Calculated properties

r2SCAN+rVV10 run on orthorhombic Cl4 K6 Te1 (#63) finished: computed least direct gap = 1.90 eV, computed band gap with spin-orbit coupling = 1.84 eV
r²SCAN run on SrPt3P (P4mm) finished: energy of formation = -0.93 eV/atom
r²SCAN run on monoclinic gold indium germanide Au8In3Ge2 (#12) finished: nearest neighbours (Au–Ge) = 2.50 Å, nearest neighbours (Au–Au) = 2.74 Å, nearest neighbours (Au–In) = 2.81 Å
r2SCAN+rVV10 run on rhombohedral gadolinium tantalum chloride GdTa6Cl18 (#148) finished: mean electron mass = 24.00 m_e
r²SCAN run on monoclinic intermetallic CrNi5Ir6 (#12) finished: magnetisation = 0.043 T, spin polarisation at Fermi level = -15 %
r²SCAN run on fergusonite lutetium orthoniobate (#15) finished: mean Bader basin volume (Lu) = 11.3 Å³, mean Bader basin volume (Nb) = 9.5 Å³, mean Bader basin volume (O) = 12.6 Å³
HSE06 run on hexagonal chromium(III) nitride (#194) finished: computed least direct gap = 1.40 eV
r²SCAN run on triclinic Br1 F6 Ge1 Tl1 (#1) finished: hole mass (at 8° from the normal to the bc plane) = 8.3 m_e, hole mass (at 6° from [011]) = 25 m_e